DFT results

crystal; symmetry; system; theory; remark; result
Sc4NiTe; Pnma; -; DFT (r2SCAN); -; magnetic moment per atom 0.00 μ_B/atom
Sc3Hf4N8; C2/m, no. 12; -; DFT (r2SCAN); -; "rigidity modulus 168 GPa; tensile modulus 403 GPa"
α-Ga4GeO8; C2/m; start: r²SCAN; GW (G0W0 from r2SCAN); -; theoretical E_g 5.11 eV
PrPtSi; I41md; -; DFT (r2SCAN); 4f levels left out; theoretical E_g 0.00 eV
L21 Ir2MnGa (110); -; -; RPBE; -; energy of hydrogen adsorption with the revised Perdew–Burke–Ernzerhof (RPBE) functional -0.60 eV
Zr5N6; C2/m, no. 12; -; DFT (r2SCAN); -; "γ (most stable face and termination) 1.30 J/m2; WF of the most easily formed facet in its most stable termination 2.60 eV"
La3Pt4Al4; Immm, no. 71; -; DFT (r2SCAN); -; bulk modulus 111 GPa
Mg2InAsN4; Pmn21; -; a calculation of effective masses (r2SCAN on HSE06's structure, without spin-orbit coupling); -; vertical energy spacing from the valence band edge to the next band below 0.29 eV
Rb2TeSe4; C2/m; -; hybrid DFT (HSE06); -; theoretical minimum direct band gap 1.79 eV
TbScS3; Pnma; -; DFT (r2SCAN); -; atomic volume 21.4 A^3/atom
Pt4Te3Cl4; P-1; (011) surface; HSE06, as a correction to r2SCAN+rVV10; -; "ionisation energy (IE) of the most stable crystal face calculated with HSE06 6.09 eV; electron affinity χ calculated with HSE06 5.02 eV"
Cr2SiO4; Fddd; -; the spin-polarised Bethe-Salpeter equation (on G0W0's levels from HSE06); -; lowest d–d excitation energy from the Bethe–Salpeter equation 1.49 eV
V3GaN (131); Cmcm, no. 63; -; DFT (r2SCAN); -; surface energy σ 2.19 J/m2
ZrNb2; I4/mmm, no. 139; -; DFT (r2SCAN); -; "mass per unit volume 7.77 g/cm^3; E_hull (compound itself excluded from the hull) 55 meV/atom; atomisation energy per atom 6.13 eV per atom; density of states at the Fermi level 1.36 per eV per atom"
tetragonal CsPb2Cl5; I4/mcm; (112) surface; r2SCAN+rVV10; -; surface energy σ 0.31 J/m2
HoClF2; P42/mnm; -; r2SCAN+rVV10; -; atomic volume 20.5 A^3/atom
V7Os; I4/mmm; -; DFT (r2SCAN); -; atomic volume 13.2 A^3/atom
Mg3In2S6; R3, no. 146; -; r2SCAN+rVV10; -; "rigidity modulus 17 GPa; tensile modulus 44 GPa"
Ti9In3O2; C2/m; -; DFT (r2SCAN); -; "mass per unit volume 6.12 g/cm^3; E_hull (compound itself excluded from the hull) 38 meV/atom; atomisation energy per atom 4.90 eV per atom; density of states at the Fermi level 0.45 per eV per atom"
MgNiIn; Fddd, no. 70; -; DFT-PBEsol; -; magnetic moment per atom 0.00 μ_B/atom
BaTe2F10; C2/c, no. 15; -; r2SCAN+rVV10; -; "hole polaron level above the VBM 3.60 eV; E_ST (hole) 1.231 eV"
Ni7RuO16; P-3m1, no. 164; -; r2SCAN+U+rVV10; the magnetic order is undecided; magnetic moment per atom 0.08 μ_B/atom
Sr2Co4GaSi3 (001); P4mm, no. 99; -; RPBE; -; energy of hydrogen adsorption with the revised Perdew–Burke–Ernzerhof (RPBE) functional -0.19 eV
C4H10N2S; P2_1/c, no. 14; -; hybrid DFT (HSE06); -; theoretical E_g 4.57 eV